Simulation summary

Q: What does PBE give for the (001) surface plane of Fe<sub>3</sub>Ni<sub>2</sub> [C2/m] (16.5-Å-thick slab)?
A: The average nearest-neighbor distance is 2.463 angstrom, the slab thickness between the outermost nuclei is 15.20 angstrom and the minimum nearest-neighbour distance is 2.416 angstrom.

Task: estimate the r2SCAN result for the (10-10) surface of Sc2Al [P63/mmc] (12.6 Å film).
Answer: average nearest-neighbor distance 2.881 angstrom, slab thickness between the outermost nuclei 11.41 angstrom and minimum nearest-neighbour distance 2.723 angstrom

Q: What does PBE give for the (001) surface plane of ordered Hf<sub>0.2</sub>Ti<sub>0.8</sub>N [Immm] (15.3-Å-thick slab)?
A: The average nearest-neighbor distance is 2.084 angstrom, the slab thickness between the outermost nuclei is 13.72 angstrom and the minimum nearest-neighbour distance is 2.009 angstrom.

Task: estimate the LDA result for the (11-20) surface plane of WMo<sub>2</sub>C<sub>3</sub> [P-6m2] (8.6-Å-thick slab).
Answer: average nearest-neighbor distance 2.105 angstrom, slab thickness between the outermost nuclei 7.021 angstrom and minimum nearest-neighbour distance 2.012 angstrom

Task: estimate the PBE+D3(BJ) result for a freestanding sheet of beta-plumbous oxide [Pbcm] (2 ML).
Answer: average nearest-neighbor distance 2.251 angstrom, thickness between the outermost atoms 8.644 angstrom and average spacing between adjacent layers 5.918 angstrom

Task: estimate the PBEsol result for the (11-20) surface plane of Co<sub>2</sub>PdNi [R-3m] (5.1-Å-thick slab).
Answer: average nearest-neighbor distance 2.373 angstrom, slab thickness between the outermost nuclei 4.240 angstrom and minimum nearest-neighbour distance 2.302 angstrom

Task: estimate the PBE result for the (11-20) surface plane of TaNbCN [P3m1] (7.5-Å-thick slab).
Answer: average nearest-neighbor distance 2.138 angstrom, slab thickness between the outermost nuclei 5.811 angstrom and minimum nearest-neighbour distance 2.013 angstrom

Q: What does PBE give for the (110) surface plane of thortveitite-type indium digermanate [C2/m] (5.3-Å-thick slab)?
A: The average nearest-neighbor distance is 1.844 angstrom, the slab thickness between the outermost nuclei is 4.481 angstrom and the minimum nearest-neighbour distance is 1.767 angstrom.

Q: What does PBE give for the (001) surface plane of CdSb<sub>4</sub> [P2<sub>1</sub>/c] (4.5-Å-thick slab)?
A: The average nearest-neighbor distance is 2.827 angstrom, the slab thickness between the outermost nuclei is 3.483 angstrom and the minimum nearest-neighbour distance is 2.768 angstrom.

Task: estimate the PBE result for the (001) surface of In [Im-3m] (9.5 Å film).
Answer: average nearest-neighbor distance 3.238 angstrom, slab thickness between the outermost nuclei 7.192 angstrom and minimum nearest-neighbour distance 3.222 angstrom

Q: What does r2SCAN give for the (110) surface plane of zircon-type yttrium orthoarsenate (10.0-Å-thick slab)?
A: The average nearest-neighbor distance is 1.794 angstrom, the slab thickness between the outermost nuclei is 9.437 angstrom and the minimum nearest-neighbour distance is 1.690 angstrom.

Task: estimate the PBE result for the (010) surface plane of W<sub>3</sub>Ge<sub>2</sub>Si<sub>4</sub> [Fmm2] (20.8-Å-thick slab).
Answer: average nearest-neighbor distance 2.589 angstrom, slab thickness between the outermost nuclei 18.97 angstrom and minimum nearest-neighbour distance 2.485 angstrom

Q: What does PBE give for the (0001) surface of hexagonal Gd2O3 [P-3m1] (17.9 Å film)?
A: The average nearest-neighbor distance is 2.326 angstrom, the slab thickness between the outermost nuclei is 16.20 angstrom and the minimum nearest-neighbour distance is 2.252 angstrom.

Task: estimate the r2SCAN result for the (10-10) surface plane of wurtzite magnesium telluride (15.8-Å-thick slab).
Answer: average nearest-neighbor distance 2.754 angstrom, slab thickness between the outermost nuclei 13.64 angstrom and minimum nearest-neighbour distance 2.664 angstrom

Task: estimate the r2SCAN result for the (100) surface plane of ordered Sn<sub>0.5</sub>Si<sub>0.5</sub>O<sub>2</sub> [P-42<sub>1</sub>m] (4.5-Å-thick slab).
Answer: average nearest-neighbor distance 1.684 angstrom, slab thickness between the outermost nuclei 4.007 angstrom and minimum nearest-neighbour distance 1.620 angstrom

Q: What does PBEsol give for the (100) surface plane of umangite (Cu<sub>3</sub>Se<sub>2</sub>) (9.4-Å-thick slab)?
A: The average nearest-neighbor distance is 2.338 angstrom, the slab thickness between the outermost nuclei is 9.132 angstrom and the minimum nearest-neighbour distance is 2.296 angstrom.

Q: What does PBEsol give for the (111) surface of fluorite-type PtAl2 [Fm-3m] (13.6 Å film)?
A: The average nearest-neighbor distance is 2.519 angstrom, the slab thickness between the outermost nuclei is 11.39 angstrom and the minimum nearest-neighbour distance is 2.484 angstrom.

Task: estimate the r2SCAN result for the (11-20) surface plane of MgZn<sub>2</sub>Se<sub>3</sub> [P3m1] (6.1-Å-thick slab).
Answer: average nearest-neighbor distance 2.422 angstrom, slab thickness between the outermost nuclei 4.472 angstrom and minimum nearest-neighbour distance 2.376 angstrom

Task: estimate the rev-vdW-DF2 result for a freestanding sheet of ordered FeSe<sub>0.5</sub>Te<sub>0.5</sub> [P4mm] (1-layer).
Answer: average nearest-neighbor distance 2.432 angstrom, thickness between the outermost atoms 3.467 angstrom and a 3.533 angstrom

Task: estimate the PBEsol result for the (11-20) surface of CdHgSSe [R3m] (8.5 Å film).
Answer: average nearest-neighbor distance 2.516 angstrom, slab thickness between the outermost nuclei 7.081 angstrom and minimum nearest-neighbour distance 2.466 angstrom

Task: estimate the PBEsol result for the (11-20) surface plane of YZnPO [R-3m] (5.8-Å-thick slab).
Answer: average nearest-neighbor distance 2.259 angstrom, slab thickness between the outermost nuclei 4.298 angstrom and minimum nearest-neighbour distance 2.140 angstrom

Q: What does PBEsol give for a freestanding sheet of Al<sub>5</sub>GaSe<sub>3</sub>S<sub>3</sub>?
A: The average nearest-neighbor distance is 2.353 angstrom, the thickness between the outermost atoms is 3.104 angstrom, the a is 9.884 angstrom, the cell parameter along the b axis is 10.97 angstrom, the average distance between Ga and its 4 nearest neighbours is 2.458 angstrom and the average distance between Al and its 4 nearest neighbours is 2.433 angstrom.

Task: estimate the PBE result for the (110) surface plane of L21 ScCu<sub>2</sub>In (9.1-Å-thick slab).
Answer: average nearest-neighbor distance 2.753 angstrom, slab thickness between the outermost nuclei 6.963 angstrom and minimum nearest-neighbour distance 2.742 angstrom

Q: What does r2SCAN give for the (100) surface plane of PtNiGe<sub>2</sub> [Pmn2<sub>1</sub>] (3.6-Å-thick slab)?
A: The average nearest-neighbor distance is 2.462 angstrom, the slab thickness between the outermost nuclei is 2.760 angstrom and the minimum nearest-neighbour distance is 2.462 angstrom.